Simulation summary

[r2SCAN] cubic scandia, H interstitial complexed with the H interstitial, charge 0, C1 symmetry, atom: the other of the defect's two H, with 1 H and 3 Sc as neighbours (remark: the structure may be metastable in r2SCAN): on-site force constant (stiffest axis, with all other atoms held) = 34.2 eV/Å², on-site force constant (middle axis, with all other atoms held) = 3.76 eV/Å², on-site force constant (softest axis, with all other atoms held) = 1.82 eV/Å², harmonic zero-point energy with H less that with D = 73 meV
[r²SCAN on HSE06 geometries] wurtzite AlN [P63mc], Os on Al's site, charge 0, spin 1/2, about Cs symmetry, nucleus: Al with 4 N at 1.86 to 1.89 Å, 3.12 Å from the atom with the most spin, mean of 2 alike: quadrupole coupling eQVzz/h of ²⁷Al = -2.09 MHz, net spin on the atom (in its Voronoi cell) = 0.011 electrons
[rev-vdW-DF2] H loss from cyclo[CH2CH2CH2CH2CH2CH2]* to the surface, giving cyclo[CH2CH2CH2CH2CH2CH]* + H*, on Ir(100) (remark: this method missed its lab check): activation barrier from the adsorbed reactant = 0.36 eV, energy of the transition state relative to the gas-phase reactant = -0.37 eV
[collision-limit rate theory on r²SCAN-D4//ωB97X-D3(BJ)] gas-phase reaction Zr(NH2)2Cl2 + NH3 → Zr(NH2)3Cl + HCl (remark: the same calculation in ωB97M-V missed its lab check on rates; no saddle was found, and the real rate may be far lower): log10 of an upper bound on the rate constant in cm³ molecule⁻¹ s⁻¹ (100 °C, high-pressure limit) = -23.5, log10 of an upper bound on the rate constant in cm³ molecule⁻¹ s⁻¹ (200 °C, high-pressure limit) = -20.5, log10 of an upper bound on the rate constant in cm³ molecule⁻¹ s⁻¹ (300 °C, high-pressure limit) = -18.5, log10 of an upper bound on the rate constant in cm³ molecule⁻¹ s⁻¹ (400 °C, high-pressure limit) = -17.0
[r2SCAN] cubic boron arsenide, C dopant on an As site complexed with a C dopant on an As site, charge 0, Cs symmetry, local vibrational mode: the 7th highest of 12 found about its light atoms, in a phonon gap (remark: the structure may be metastable in r2SCAN; further local modes may be missing): share of the mode's kinetic energy (on the defect's C with the shorter distance to its nearest B) = 0.33, share of the mode's kinetic energy (on a B 1.73 Å from the defect's C, the higher in share of 2 such) = 0.20, share of the mode's kinetic energy (on a B 1.73 Å from the defect's C, the lower in share of 2 such) = 0.19, share of the mode's kinetic energy (on a B 1.59 Å from the defect's C) = 0.08, share of the mode's kinetic energy (on a B 1.81 Å from the defect's C) = 0.04, angle of the motion from a ⟨110⟩ direction (for the defect's C with the shorter distance to its nearest B) = 1 degrees
[optB88-vdW//rev-vdW-DF2] the reaction Co(CO)3* → Co(CO)2* + CO* on Si-terminated CoSi2(111) (remark: the same calculation in rev-vdW-DF2 missed its lab check; the barrier may be far too high, as the top wasn't joined to the reactant; no saddle, as the path falls straight to the products): energy of the proposed path's top above the adsorbed reactant = 0.61 eV
[PBEsol] a 6-atom In cluster on β-Si3N4(10-10) with 4.5 NH2 and 4.5 NH per nm², lowest form found, unreacted with the surface (remark: the same calculation in r2SCAN+rVV10 missed its lab check): binding energy per atom against isolated adatoms (positive if bound) = 1.16 eV, energy to detach one atom as an isolated adatom = 1.90 eV, binding energy per atom against free atoms (positive if bound) = 1.92 eV, energy to split into adsorbed clusters of 4 and 2 atoms = 1.99 eV, energy to split into adsorbed clusters of 3 and 3 atoms = 2.30 eV
[PBEsol on HSE06 geometries] α-aluminum oxide, Ir dopant on an Al site, charge +3, spin 3/2, about C3 symmetry, nucleus: Al with 6 O at 1.78 to 2.12 Å, 2.92 Å from the atom with the most spin, mean of 3 alike: quadrupole coupling eQVzz/h of ²⁷Al = -4.18 MHz, net spin on the atom (in its Voronoi cell) = 0.005 electrons
[PW6B95-D3(BJ)//ωB97X-D3(BJ)] gas-phase reaction SiCl(CH3)3 + CH3CH2OH → SiCl(CH3)2(OCH2CH3) + CH4: reaction enthalpy at 298 K = -113.9 kJ/mol
[HSE06 ΔSCF on r²SCAN+rVV10 geometries] bare bixbyite Y2O3(111), O atom (in CH3O; bonded to C, and to 2 Y of the surface) of reacted MeOH (split into CH3O (on Y) and H (on O)), coverage 0.52 per nm² (remark: not checked against measurements; other products may be lower): core-level O 1s binding-energy shift (relative to O bonded to H and C in gaseous MeOH) = -3.54 eV
[RPBE//rev-vdW-DF2] the reaction MoP(PF3)4* → Mo(PF3)4* + P* on Mo/N-terminated β-Mo2N(001) (remark: this method puts whole depositions too far uphill; a pose with a barely broken bond is lower): reaction energy (each species adsorbed separately) = -1.11 eV
[r2SCAN] polar orthorhombic (Pca21) ZrO2 with Lu on 6.25% of the cation sites and compensating vacancies on 1.56% of the O sites, (111) film at 0% biaxial strain, one quasi-random Zr30Lu2O63 cell, uniform polarization reversal with the polar and spacer layers swapping roles (remark: the same calculation in r2SCAN+rVV10 missed its lab check; real films switch at far lower fields): intrinsic coercive field from the path's steepest slope (forward) = 8.0 MV/cm, intrinsic coercive field from the path's steepest slope (backward) = 6.9 MV/cm
[r²SCAN+rVV10//rev-vdW-DF2] the reaction SiClF3* → SiClF2* + F* on Mo/Si-terminated tetragonal MoSi2(110) (remark: the same calculation in rev-vdW-DF2 missed its lab check; DFT didn't follow the whole path): activation barrier from the adsorbed reactant = 0.67 eV, energy of the transition state relative to the gas-phase reactant = 0.13 eV
[HSE06] an O vacancy with added 2 H near the interface of monoclinic HfO2(001) on amorphous SiO2, 6.2 Å into the amorphous SiO2 from interface 1 (remark: one site in one model; its depth differs with its charge): net spin moment (charge state +2) = 0.00 μB
[r²SCAN ΔSCF] a-GaZnO (Ga:Zn = 1:2), Zn atom (with a share of the trapped electrons; neighbours O at 1.94 and 1.97 Å; nearest metal Zn at 2.37 Å; 2.89 Å from the defect) at interstitial H (charge -1; as a hydroxyl; nearest metals Ga at 2.4 Å, Zn at 2.4 Å, Zn at 2.5 Å, Zn at 2.6 Å and Zn at 2.7 Å) (remark: not checked against measurements; a learned potential made the glass; metals trap two of the electrons, and in HSE06 such forms are almost never as stable as charge +1; without the cell's charged background, about 0.2 eV higher per unit of positive charge): core-level Zn 2p binding-energy shift (relative to its element's mean in the defect-free film) = -0.07 eV
[harmonic transition-state theory on r²SCAN+rVV10//rev-vdW-DF2] reaction Cu(cyclo[CH2CH2CHCHCH2CHCHCH])* → Cu* + cyclo[CH2CH2CHCHCH2CHCHCH]* on Al/Cu-terminated θ-CuAl2(101) (remark: the same calculation in rev-vdW-DF2 missed its lab check on barriers; the saddle has no imaginary mode on a rigid slab; the surface itself rearranges): log10 of the forward rate constant in s⁻¹ (200 °C) = 7.7, log10 of the forward rate constant in s⁻¹ (300 °C) = 8.4, log10 of the forward rate constant in s⁻¹ (400 °C) = 8.9, log10 of the backward rate constant in s⁻¹ (300 °C, per site at unit coverages) = 9.0
[DD-PBE0 on HSE06 geometries] ZB gallium arsenide, vacancy on the Ga sublattice complexed with a Si dopant on a Ga site, charge 0, spin 1, about C1 symmetry, nucleus: Ga with 4 As at 2.45 to 2.52 Å, 5.95 Å from the atom with the most spin (remark: the ground state is unsure; the isotropic part lacks core polarization): isotropic ⁶⁹Ga hyperfine coupling a = 30.6 MHz, axial ⁶⁹Ga hyperfine coupling b (A∥ = a + 2b) = 3.32 MHz
[r²SCAN+rVV10//rev-vdW-DF2] dissociation step Co(CO)3(NO)(ad) → Co(CO)2(NO)(ad) + CO(ad) on Al/Co-terminated CoAl(110) precovered with 17.6 × 10¹⁴ Co atoms/cm², slab cell with a surface area of 0.91 nm² (remark: the same calculation in rev-vdW-DF2 missed its lab check on clean surfaces' barriers; the energy of spin polarization is rev-vdW-DF2's; only an estimate, as no saddle converged; the slab's lower magnetic state isn't used; further bonds break past the saddle): energy of the transition state relative to the gas-phase reactant = -5.28 eV
[HSE06 on r²SCAN geometries] amorphous indium gallium zinc oxide with an atomic ratio of In:Ga:Zn = 2:1:2, O atom (of a hydroxyl; neighbours Zn at 1.96 Å (which has 4 O), Zn at 1.96 Å (4 O), Zn at 2.19 Å (5 O); H at 0.978 Å; 0.98 Å from the defect) at interstitial H (charge +1; as a hydroxyl; nearest metals Zn at 2.4 Å, Zn at 2.5 Å, Zn at 2.5 Å, In at 2.6 Å and In at 3.0 Å) (remark: such values missed their lab check; a learned potential made the glass; includes a lasting rearrangement of the glass): quadrupole coupling C_Q of ¹⁷O = -5.93 MHz, field-gradient asymmetry η = 0.56
[r2SCAN] oxygen interstitial close to the amorphous HfO2/amorphous Al2O3 interface, 5.8 Å from interface 1 in a-HfO2, coordinated by 3 Hf and 1 O in the +2 charge state and by 4 Hf in the -2 charge state (remark: one site in one model; a metastable level in HSE06; the glass itself may hold the carrier; the same calculation in HSE06 missed its lab check): transition level above valence band of amorphous HfO2 (+2/+1) = 0.31 eV, transition level above valence band of amorphous HfO2 (+1/0) = 0.19 eV
[r²SCAN ΔSCF on r²SCAN+rVV10 geometries] hydroxylated monoclinic HfO2(001), with 7.6 bridging OH per nm², Cl atom (bonded to Mo, and to Hf of the surface; accepting an H bond from O) of intact adsorbed MoO2Cl2, coverage 0.95 per nm² (remark: not checked against measurements): core-level Cl 2p3/2 binding-energy shift (relative to Cl bonded to Mo in gaseous MoO2Cl2) = -3.03 eV, initial-state part of the Cl 2p3/2 shift (relative to Cl bonded to Mo in gaseous MoO2Cl2) = -1.70 eV, final-state (screening) part of the Cl 2p3/2 shift (relative to Cl bonded to Mo in gaseous MoO2Cl2) = -1.33 eV
[rev-vdW-DF2 + harmonic transition-state theory] outward C diffusion at Al3Ta(110) (Al-terminated), C areal density 1.4 nm⁻², from the energetically preferred site 2.15–5 Å below the surface to that in the top 2.15 Å (remark: not checked against measurements; a whole plane shifted sideways, so it may depend on the slab's size; a lower route may have been missed): log10 of the rate constant in s⁻¹ (200 °C) = -9.7, log10 of the rate constant in s⁻¹ (300 °C) = -5.7, log10 of the rate constant in s⁻¹ (400 °C) = -2.8
[r2SCAN] tungstenite (tungsten disulfide) [P63/mmc], H interstitial, net spin moment: 0 μB for charge +1, 1 μB for charge 0, metastable defect configuration for charge +1: mass-weighted displacement ΔQ between the charge states (+1/0) = 2.23 amu^½ Å, largest displacement of an atom between the charge states (+1/0) = 1.14 Å
[r²SCAN+rVV10] GeS2 in the amorphous state, one N2 molecule, transition-state structure in one cell's limiting constriction, whose centre lies 2.39 Å from the nearest atom of the undistorted network, shortest contact 2.88 Å from guest N to host S (remark: a learned potential made the glass; the top is approximate, as no saddle converged): harmonic wavenumber of the guest with the glass held still (highest mode) = 2480 cm-1, harmonic wavenumber of the guest with the glass held still (2nd highest mode) = 200 cm-1, harmonic wavenumber of the guest with the glass held still (3rd highest mode) = 170 cm-1, harmonic wavenumber of the guest with the glass held still (4th highest mode) = 150 cm-1, harmonic wavenumber of the guest with the glass held still (5th highest mode) = 150 cm-1
[RPBE] Cu substituting for Al at the coincidence interface of RuAl(110) with Si-terminated 3C-SiC(111), solute coverage 1 atom per 1.64 nm², 13:20 coincidence cell, 16.1° rotation, SiC strained 0.8% and -1.3% (remark: the same calculation in r2SCAN missed its lab check; an idealized interface, with no sites tried inside the SiC; includes a transfer of charge that parted faces wouldn't have): Rice-Wang change in the work of separation per solute atom (negative if embrittling) (solute on the SiC fracture surface) = 1.68 eV
[HSE06] ZrO2:Tm (Pca2₁, 6.25% cation-site substitution, 1.56% of O sites vacant for charge balance), zero stress, one Zr30Tm2O63 special quasirandom structure (SQS) (remark: not checked against measurements): mean optical permittivity = 4.61
[PBEsol] Mg_2 on bare β-Mo2N-type tetragonal W2N(001), before reaction with the surface (remark: the same calculation in r2SCAN+rVV10 missed its lab check; the heaped form may be barely stable, or a saddle; the surface is metastable, as it has a lower form): energy of the heaped or upright form less the flat-lying form = 2.05 eV
[r²SCAN+rVV10 on r²SCAN geometries] dimerized Si(100) (2×1) with a single F chemisorbed on every dimer atom, one impact of a neutral 25 eV Cl atom, incidence normal to the surface, impact site 0.1 Å from the uppermost Si atom, passing 0.59 Å from F sitting 1.5 Å above the top and 0.10 Å from Si sitting at the top, target at 0 K, taken at the strongest force on the projectile (remark: not checked against measurements; one trajectory, not a mean): potential energy (relative to the slab at rest and the projectile far away) = 8.00 eV
[B3LYP-D4/C-PCM] the third intermediate in the aqueous cleavage of the Ge-O bond of Ge(OH)3-OGe(OH)3 (a cluster model of GeO2) by acid hydrolysis with H3O⁺, 4 further explicit waters, etchant at 1 mol/L, associative path; at this point: adduct: Ge-O distance (bond to the leaving group) = 2.134 Å
[r2SCAN] amorphous indium gallium zinc oxide with an atomic ratio of In:Ga:Zn = 1:3:6, O atom (bonded to 1 Ga and 2 Zn at 1.82 to 1.91 Å), pristine, quenched model 7 (remark: such values missed their lab check; a learned potential made the glass): quadrupole coupling C_Q of ¹⁷O = 5.05 MHz, field-gradient asymmetry η = 0.49
[LAK on r²SCAN geometries] amorphous indium gallium zinc oxide with an atomic ratio of In:Ga:Zn = 3:2:1, Ga atom (bonded to 4 O; to 5 O without the defect; 3.85 Å from the defect) at interstitial H (charge -1; as H on metal; nearest metals Ga at 1.6 Å, In at 2.3 Å, Zn at 2.7 Å, In at 2.8 Å and In at 3.3 Å) (remark: such values missed their lab check; a learned potential made the glass; usually not the lowest form at this charge): quadrupole coupling C_Q of ⁷¹Ga = 15.9 MHz
[PBEsol on r²SCAN+rVV10 geometries] T-phase (P42/nmc) Hf0.5Zr0.5O2 (101) film with 5 layers of metal ions and vacuum on both sides, Miller indices referred to a 3.6 × 3.6 × 5.2 Å cell, alternating Hf and Zr planes, 1 H2O adsorbed per 45 Å² cell on each surface (remark: the same calculation in r2SCAN+rVV10 missed its lab check; the bare film is only metastable): energy change from the bare film (per H2O taken up, negative if favorable) = -1.670 eV